Calculated properties

At the RPBE + harmonic transition-state theory on rescaled r2SCAN geometries and vibrations level, He interstitial migration in VSi2 (vanadium disilicide) (space group P6_222, #180) (in the fastest direction, along [001], under 1 bar of He, as if the solution stayed dilute and no compound formed) (remark: not checked against measurements; rough, as the barrier is comparable to kT; reaching this path from the most stable site may cost more) shows a base-10 logarithm of the permeability in atoms per meter per second at 100 °C of -55.7, a base-10 logarithm of the permeability in atoms per meter per second at 400 °C of -23.7 and a base-10 logarithm of the permeability in atoms per meter per second at 800 °C of -8.8.
According to LAK on r2SCAN geometries, an In atom (bonded to 6 O; 3.07 Å from the defect) at an O vacancy holding one H (charge -1; as H on metal; the missing O was bonded to 2 In and 2 Zn; nearest metals Zn at 1.9 Å, In at 1.9 Å, Zn at 2.4 Å, In at 2.6 Å and Zn at 3.0 Å) in amorphous In-Zn oxide (In:Zn = 1:2) (remark: such values missed their lab check, which had only other elements; a learned potential made the glass; it may ionize in a larger cell; metals trap two of the electrons, and in HSE06 such forms are almost never as stable as charge +1) has a C_Q (e²qQ/h) of ¹¹⁵In of 135 MHz.
According to HSE, a Si dangling bond (backed by two N and one O) with an added SH near the Si4O5N2/Si(001) interface (4.1 Å into the amorphous Si4O5N2 from interface 1) (remark: one site in one model) has a total spin moment in charge state 0 of 0.00 μB.
According to RPBE ΔSCF on r2SCAN+rVV10 geometries, a Zr atom (in C6H18N3Zr; bonded to 3 N, and to 3 N of the surface) of the adsorbed product of the step N-H* + Zr(NMe2)4 → N-Zr(NMe2)3* + HNMe2 on NH/TiN(111) (1 ML, bulk-continuation N sites) (coverage 1.08 per nm²) (remark: its lab check passed, but had no case like this; an idealized termination; its calibration, in a metal, may not carry over; the product may have lower forms; less sure for a transition metal in a compound) has a Zr 3d5/2 core-level binding energy (CLBE, Fermi-level reference, aligned to one measured peak) of 180.47 eV.
At the r²SCAN level, an O atom (bonded to 2 Ga and 1 Zn; 3.42 Å from the defect) at an O vacancy (charge 0; the missing O was bonded to 2 Ga and 1 Zn; nearest metals Ga at 1.5 Å, Ga at 1.7 Å, Zn at 2.0 Å, Zn at 3.5 Å and Ga at 3.6 Å) in amorphous indium gallium zinc oxide with an atomic ratio of In:Ga:Zn = 1:1:2 (remark: not checked against measurements; a learned potential made the glass; with the core hole its sign may differ) shows an O 1s BE shift (initial state only) vs. mean O BE of the defect-free film of 0.65 eV and an initial-state O 1s core-level shift (CLS) from the same atom's binding energy in the pristine structure of 0.12 eV.
According to HSE, the point defect Rh(Hf) in ordered Hf0.5Zr0.5O2 (space group Pc, #7) (net spin 1 μB at charge -2 and 0 μB at charge -3, in a metastable form at charge -3) (remark: a lower electronic state was found; one vibration describes it poorly; such values missed their lab check) has a Huang–Rhys factor S for relaxation in charge state -2 from the geometry of charge state -3 of 46, an effective phonon energy at charge -2, -2/-3 configuration coordinate of 24 meV, a Huang–Rhys factor S for relaxation in charge state -3 from the geometry of charge state -2 of 37 and an effective phonon energy at charge -3, -2/-3 configuration coordinate of 32 meV.
According to RPBE, an Si-site P substitution at the coincidence interface joining tetragonal MoSi2(110) to O-terminated α-quartz-type SiO2(0001) (one solute atom per 1.59 nm², matched at 9:7 surface cells, rotated by 19°, SiO2 strained by 4.4% and 4%) (remark: not checked against measurements; an idealized interface, with no sites tried inside the SiO2; the partner has distorted) has an E_seg at the most stable segregation site, relative to a substitutional site in bulk MoSi2 (negative if bound) of -0.61 eV.
According to ωB97M-V/SMD//B3LYP-D4, the seventh transition state in the aqueous cleavage of the Si-N bond of SiF2-NH in the ring SiF2NH(SiH2NH)3 (a cluster model of silicon nitride) by water (helped by H3PO4) (3 further explicit waters, etchant at 1 mol/L, associative path; at this point: Si-O breaks) has a Si–N(leaving group) Wiberg bond index of 0.56, an intrinsic atomic orbital (IAO) charge on the Si center of 1.91 e and a leaving-nitrogen IAO charge of -0.96 e.
At the transition-state theory on rev-vdW-DF2//r2SCAN+rVV10 level, the ligand transfer F* + GaCl3 → Cl* + GaFCl2, which hands Cl to a top Zr atom (originally bonded to 6 F) on ZrF4(100) in the β phase (1.54 nm² cell) (remark: r2SCAN+rVV10 missed its lab check on barriers; a higher saddle may lie on the way; the products lie above the transition state) shows a log10(rate/s⁻¹) per free site, from the gas at 1 Torr and 150 °C of 4.3, a log10(rate/s⁻¹) per free site, from the gas at 1 Torr and 250 °C of 3.5, a log10(rate/s⁻¹) per free site, from the gas at 1 Torr and 350 °C of 2.9, a log10 k_ads→TS (s⁻¹) at 150 °C, adsorbed state as reactant of 6.4, a log10 k_ads→TS (s⁻¹) at 250 °C, adsorbed state as reactant of 7.5 and a log10 k_ads→TS (s⁻¹) at 350 °C, adsorbed state as reactant of 8.2.
At the optB88-vdW//rev-vdW-DF2 level, the reaction Al(iPr-amd)Cl* → Al(iPr-amd)* + Cl* on Al/Cu-terminated η2-CuAl(001) (axes b < c < a) (iPr-amd: N,N'-diisopropylacetamidinate) (remark: the same calculation in rev-vdW-DF2 missed its lab check) shows a barrier height from the adsorbed reactant to the transition state of 1.04 eV.
At the CCSD(T)//ωB97X-D3(BJ) level, the gas-phase dissociative ionization e⁻ + GaCl3(OMe2) → GaCl2(OMe2)⁺ + Cl + 2 e⁻ (remark: not checked against measurements) shows a 0 K thermochemical threshold energy of 11.00 eV.
According to r²SCAN, an unsupported (11-20) film with a thickness of 0.63 nm, made of Al3Pd2 (space group P-3m1, #164) (3 atomic layers, 300 K, current along [0001], by projection on atomic spheres) has a G_layer/G_total (ballistic, layer 1 from the top, Al/Pd) of 34.3 % and a G_layer/G_total (ballistic, layer 2 from the top, Al/Pd) of 31.4 %.
According to r2SCAN on HSE06 geometries, a nearest-neighbor B(Ga)–Ga(As) pair in ZB gallium arsenide (charge -1, spin 1/2, about Cs symmetry, nucleus: B with 1 Ga at 2.12 Å and 3 As at 2.15 Å, part of the defect, 2.12 Å from the atom with the most spin) (remark: in a test radical the isotropic part was over 25% off the all-electron value) has a ¹¹B isotropic HFCC of -6.99 MHz and a dipolar hyperfine coupling T of ¹¹B (A∥ = a_iso + 2T) of -0.19 MHz.
According to r2SCAN+rVV10, the reaction O-H* + BCl3 + MeNH2 → O-BCl2* + MeNH2·HCl (first ligand exchange) on α-cristobalite SiO2(101) with a single-silanol surface concentration of 4.9 × 10¹⁴ cm⁻² (1.63 nm² cell) (remark: the saddle covers only a later part of the step) has a zero-point correction to the activation barrier (from the start of the path) of -0.02 eV and a ΔZPE‡ relative to the separated reactants of 0.16 eV.
At the RPBE on r2SCAN+rVV10 geometries level, a zero-bias junction of FE Hf0.5Zr0.5O2(001) (Pca2_1) with Ti-terminated TiN(111) on both sides (8 cation planes thick, ordered alloy, rock-salt TiN strained to fit the film, abrupt single-domain model, polarization counted from cubic fluorite, with Ta in place of the metal of the electrode's first plane at its top interface, at the bottom electrode) (remark: the same calculation in r2SCAN+rVV10 missed its lab check; includes any change in the interface's bonding) shows an electron barrier change ΔΦ_n upon polarization switching (away from the electrode minus toward it) of 0.50 eV.
According to binary-encounter-Bethe (BEB) theory on Hartree-Fock orbitals with an ωB97M-V threshold, gaseous AsMe2(OiPr) (name: isopropoxydimethylarsine) (remark: not checked against measurements) has a Maxwell-averaged electron ionisation rate coefficient ⟨σv⟩ at T_e = 2 eV of 4.7e-16 m³/s, a Maxwell-averaged electron ionisation rate coefficient ⟨σv⟩ at T_e = 3 eV of 3.6e-15 m³/s, a Maxwell-averaged electron ionisation rate coefficient ⟨σv⟩ at T_e = 5 eV of 2.3e-14 m³/s and a Maxwell-averaged electron ionisation rate coefficient ⟨σv⟩ at T_e = 10 eV of 1.2e-13 m³/s.